{"compound": "MnRh2W", "space_group": "I4/mmm", "method": "r2SCAN", "mean Bader effective charge QB of W [e]": 0.77, "mean Bader effective charge QB of Mn [e]": 0.67, "mean Bader effective charge QB of Rh [e]": -0.72}
{"compound": "B2Fe2Y", "space_group": "P-1", "method": "r2SCAN", "mean Bader effective charge QB of Y [e]": 1.69, "mean Bader effective charge QB of Fe [e]": 0.07, "mean Bader effective charge QB of B [e]": -0.91}
{"compound": "BiCaY", "space_group": "I4/mmm", "method": "r²SCAN+rVV10", "mean Bader effective charge QB of Ca [e]": 1.35, "mean Bader effective charge QB of Y [e]": 0.72, "mean Bader effective charge QB of Bi [e]": -2.08}
{"compound": "lithium decahydro-closo-decaborate (Li2B10H10)", "space_group": "P6_422", "method": "r2SCAN", "mean Bader effective charge QB of Li [e]": 0.91, "mean Bader effective charge QB of B [e]": 0.47, "mean Bader effective charge QB of H [e]": -0.65}